First-principles data

polar Pca2₁ orthorhombic HfO2, (101) film, εxx = εyy = -3%, lowest unconstrained switching pathway found, 32 f.u. switched
functional: HSE06 on r²SCAN+rVV10 geometries
remark: the saddle is unconfirmed
calculated bandgap (at the transition state): 6.3 eV